DFT results

Compound	Symmetry	Theory	Result
Y5Os4Si14	#14	r²SCAN	plasma frequency ω_p 1.59 eV; root-mean-square Fermi velocity 2.28 ×10⁵ m/s; ρλ 50.2 ×10⁻¹⁶ Ω m²; plasma frequency along the direction where it is lowest 1.19 eV; ω_p,max 2.06 eV; ρ_0λ along the best axis 35.6 ×10⁻¹⁶ Ω m²
Mg2Pt5Ga	Pbam	r²SCAN	plasma frequency ω_p 3.64 eV; root-mean-square Fermi velocity 4.40 ×10⁵ m/s; ρλ 18.7 ×10⁻¹⁶ Ω m²; plasma frequency along the direction where it is lowest 3.48 eV; ω_p,max 3.83 eV; ρ_0λ along the best axis 18.5 ×10⁻¹⁶ Ω m²
HfTe	#187	r²SCAN	plasma frequency ω_p 0.92 eV; root-mean-square Fermi velocity 2.90 ×10⁵ m/s; ρλ 206 ×10⁻¹⁶ Ω m²; plasma frequency along the direction where it is lowest 0.85 eV; ω_p,max 1.05 eV; ρ_0λ along the best axis 187 ×10⁻¹⁶ Ω m²
Ca3Cu4Al2	#12	r²SCAN	plasma frequency ω_p 4.13 eV; root-mean-square Fermi velocity 5.23 ×10⁵ m/s; ρλ 17.1 ×10⁻¹⁶ Ω m²; plasma frequency along the direction where it is lowest 2.56 eV; ω_p,max 5.25 eV; ρ_0λ along the best axis 11.8 ×10⁻¹⁶ Ω m²
Rb2ScPaSe4	#10	r2SCAN+rVV10	plasma frequency ω_p 1.06 eV; root-mean-square Fermi velocity 1.88 ×10⁵ m/s; ρλ 84.8 ×10⁻¹⁶ Ω m²; plasma frequency along the direction where it is lowest 0.13 eV; ω_p,max 1.52 eV; ρ_0λ along the best axis 44.7 ×10⁻¹⁶ Ω m²
Zr3RhPd2Zn3	#189	r²SCAN	plasma frequency ω_p 2.98 eV; root-mean-square Fermi velocity 3.00 ×10⁵ m/s; ρλ 17.9 ×10⁻¹⁶ Ω m²; plasma frequency along the direction where it is lowest 2.79 eV; ω_p,max 3.33 eV; ρ_0λ along the best axis 14.4 ×10⁻¹⁶ Ω m²
FeGaAl	Pmmm	r²SCAN	plasma frequency ω_p 1.89 eV; root-mean-square Fermi velocity 5.17 ×10⁵ m/s; ρλ 76.4 ×10⁻¹⁶ Ω m²; plasma frequency along the direction where it is lowest 1.32 eV; ω_p,max 2.16 eV; ρ_0λ along the best axis 61.3 ×10⁻¹⁶ Ω m²
La2Ni2ZnGa3	#65	r²SCAN	plasma frequency ω_p 3.64 eV; root-mean-square Fermi velocity 3.81 ×10⁵ m/s; ρλ 15.2 ×10⁻¹⁶ Ω m²; plasma frequency along the direction where it is lowest 2.82 eV; ω_p,max 4.29 eV; ρ_0λ along the best axis 11.1 ×10⁻¹⁶ Ω m²
Mn2Al9	#14	r²SCAN	plasma frequency ω_p 2.18 eV; root-mean-square Fermi velocity 2.46 ×10⁵ m/s; ρλ 28.5 ×10⁻¹⁶ Ω m²; plasma frequency along the direction where it is lowest 1.96 eV; ω_p,max 2.37 eV; ρ_0λ along the best axis 24.2 ×10⁻¹⁶ Ω m²
ScZnSi	#62	r²SCAN	plasma frequency ω_p 3.14 eV; root-mean-square Fermi velocity 3.29 ×10⁵ m/s; ρλ 18.2 ×10⁻¹⁶ Ω m²; plasma frequency along the direction where it is lowest 2.90 eV; ω_p,max 3.28 eV; ρ_0λ along the best axis 16.6 ×10⁻¹⁶ Ω m²
TlNi2S2	#139	r²SCAN	plasma frequency ω_p 2.26 eV; root-mean-square Fermi velocity 2.24 ×10⁵ m/s; ρλ 24.5 ×10⁻¹⁶ Ω m²; plasma frequency along the direction where it is lowest 0.94 eV; ω_p,max 2.69 eV; ρ_0λ along the best axis 18.0 ×10⁻¹⁶ Ω m²
TaVIr2	P4/mmm	r²SCAN	plasma frequency ω_p 4.71 eV; root-mean-square Fermi velocity 5.12 ×10⁵ m/s; ρλ 12.5 ×10⁻¹⁶ Ω m²; plasma frequency along the direction where it is lowest 3.45 eV; ω_p,max 5.22 eV; ρ_0λ along the best axis 10.1 ×10⁻¹⁶ Ω m²
Nb2Co2Zn	#127	r²SCAN	plasma frequency ω_p 2.73 eV; root-mean-square Fermi velocity 3.19 ×10⁵ m/s; ρλ 22.3 ×10⁻¹⁶ Ω m²; plasma frequency along the direction where it is lowest 2.59 eV; ω_p,max 2.99 eV; ρ_0λ along the best axis 19.1 ×10⁻¹⁶ Ω m²
TiPd5Cu4	#123	r²SCAN	plasma frequency ω_p 3.53 eV; root-mean-square Fermi velocity 4.09 ×10⁵ m/s; ρλ 17.2 ×10⁻¹⁶ Ω m²; plasma frequency along the direction where it is lowest 3.45 eV; ω_p,max 3.57 eV; ρ_0λ along the best axis 15.8 ×10⁻¹⁶ Ω m²
AgBiAuTe3	#11	r2SCAN+rVV10	plasma frequency ω_p 3.32 eV; root-mean-square Fermi velocity 5.35 ×10⁵ m/s; ρλ 26.0 ×10⁻¹⁶ Ω m²; plasma frequency along the direction where it is lowest 2.70 eV; ω_p,max 3.71 eV; ρ_0λ along the best axis 21.7 ×10⁻¹⁶ Ω m²
CsPt2B2	#12	r²SCAN	plasma frequency ω_p 3.17 eV; root-mean-square Fermi velocity 6.72 ×10⁵ m/s; ρλ 33.6 ×10⁻¹⁶ Ω m²; plasma frequency along the direction where it is lowest 0.54 eV; ω_p,max 4.10 eV; ρ_0λ along the best axis 21.1 ×10⁻¹⁶ Ω m²
Ca2Ru5B4	#69	r²SCAN	plasma frequency ω_p 2.88 eV; root-mean-square Fermi velocity 2.88 ×10⁵ m/s; ρλ 18.5 ×10⁻¹⁶ Ω m²; plasma frequency along the direction where it is lowest 1.73 eV; ω_p,max 3.60 eV; ρ_0λ along the best axis 12.4 ×10⁻¹⁶ Ω m²
CrRhPt2	#119	r²SCAN	plasma frequency ω_p 4.64 eV; root-mean-square Fermi velocity 3.46 ×10⁵ m/s; ρλ 8.81 ×10⁻¹⁶ Ω m²; plasma frequency along the direction where it is lowest 3.60 eV; ω_p,max 5.08 eV; ρ_0λ along the best axis 7.57 ×10⁻¹⁶ Ω m²
BaIr2GaGe	P4/nmm	r²SCAN	plasma frequency ω_p 3.74 eV; root-mean-square Fermi velocity 5.47 ×10⁵ m/s; ρλ 19.8 ×10⁻¹⁶ Ω m²; plasma frequency along the direction where it is lowest 3.47 eV; ω_p,max 3.86 eV; ρ_0λ along the best axis 18.3 ×10⁻¹⁶ Ω m²
CaMg8Cu4	#139	r²SCAN	plasma frequency ω_p 5.26 eV; root-mean-square Fermi velocity 6.94 ×10⁵ m/s; ρλ 13.4 ×10⁻¹⁶ Ω m²; plasma frequency along the direction where it is lowest 5.24 eV; ω_p,max 5.28 eV; ρ_0λ along the best axis 13.0 ×10⁻¹⁶ Ω m²
BaCaAgZn	F-43m	r²SCAN	plasma frequency ω_p 4.30 eV; root-mean-square Fermi velocity 4.86 ×10⁵ m/s; ρλ 13.9 ×10⁻¹⁶ Ω m²
La2SnSi2	P4/mbm	r²SCAN	plasma frequency ω_p 3.05 eV; root-mean-square Fermi velocity 4.26 ×10⁵ m/s; ρλ 25.9 ×10⁻¹⁶ Ω m²; plasma frequency along the direction where it is lowest 2.91 eV; ω_p,max 3.11 eV; ρ_0λ along the best axis 21.7 ×10⁻¹⁶ Ω m²
Ti4TaN4	I4/m	r²SCAN	plasma frequency ω_p 3.40 eV; root-mean-square Fermi velocity 3.44 ×10⁵ m/s; ρλ 16.6 ×10⁻¹⁶ Ω m²; plasma frequency along the direction where it is lowest 2.82 eV; ω_p,max 3.65 eV; ρ_0λ along the best axis 14.5 ×10⁻¹⁶ Ω m²
Ni15AlSn4	P4/mmm	r²SCAN	plasma frequency ω_p 1.81 eV; root-mean-square Fermi velocity 1.73 ×10⁵ m/s; ρλ 31.2 ×10⁻¹⁶ Ω m²; plasma frequency along the direction where it is lowest 1.41 eV; ω_p,max 1.98 eV; ρ_0λ along the best axis 25.6 ×10⁻¹⁶ Ω m²
MnIrTe4	#10	r2SCAN+rVV10	plasma frequency ω_p 2.64 eV; root-mean-square Fermi velocity 4.32 ×10⁵ m/s; ρλ 32.9 ×10⁻¹⁶ Ω m²; plasma frequency along the direction where it is lowest 1.98 eV; ω_p,max 2.97 eV; ρ_0λ along the best axis 25.5 ×10⁻¹⁶ Ω m²
BaAuSn2	#15	r²SCAN	plasma frequency ω_p 3.27 eV; root-mean-square Fermi velocity 5.80 ×10⁵ m/s; ρλ 28.0 ×10⁻¹⁶ Ω m²; plasma frequency along the direction where it is lowest 2.71 eV; ω_p,max 4.08 eV; ρ_0λ along the best axis 18.4 ×10⁻¹⁶ Ω m²
FeTeSe	#31	r²SCAN	plasma frequency ω_p 2.13 eV; root-mean-square Fermi velocity 3.74 ×10⁵ m/s; ρλ 45.1 ×10⁻¹⁶ Ω m²; plasma frequency along the direction where it is lowest 1.67 eV; ω_p,max 2.49 eV; ρ_0λ along the best axis 34.8 ×10⁻¹⁶ Ω m²
Sc2Co3	Immm	r²SCAN	plasma frequency ω_p 3.04 eV; root-mean-square Fermi velocity 3.01 ×10⁵ m/s; ρλ 18.0 ×10⁻¹⁶ Ω m²; plasma frequency along the direction where it is lowest 1.90 eV; ω_p,max 3.52 eV; ρ_0λ along the best axis 13.0 ×10⁻¹⁶ Ω m²
TaV6W5	#71	r²SCAN	plasma frequency ω_p 6.53 eV; root-mean-square Fermi velocity 4.93 ×10⁵ m/s; ρλ 6.31 ×10⁻¹⁶ Ω m²; plasma frequency along the direction where it is lowest 6.10 eV; ω_p,max 7.25 eV; ρ_0λ along the best axis 5.22 ×10⁻¹⁶ Ω m²
FeCoIrAl	F-43m	r²SCAN	plasma frequency ω_p 5.19 eV; root-mean-square Fermi velocity 9.28 ×10⁵ m/s; ρλ 17.4 ×10⁻¹⁶ Ω m²; transport spin polarization P_t 100 %
Ti6InSn	Amm2	r²SCAN	plasma frequency ω_p 2.05 eV; root-mean-square Fermi velocity 1.79 ×10⁵ m/s; ρλ 22.8 ×10⁻¹⁶ Ω m²; plasma frequency along the direction where it is lowest 1.55 eV; ω_p,max 2.50 eV; ρ_0λ along the best axis 15.3 ×10⁻¹⁶ Ω m²
Y4Rh2Pd	#166	r²SCAN	plasma frequency ω_p 4.06 eV; root-mean-square Fermi velocity 5.64 ×10⁵ m/s; ρλ 17.2 ×10⁻¹⁶ Ω m²; plasma frequency along the direction where it is lowest 3.96 eV; ω_p,max 4.11 eV; ρ_0λ along the best axis 17.0 ×10⁻¹⁶ Ω m²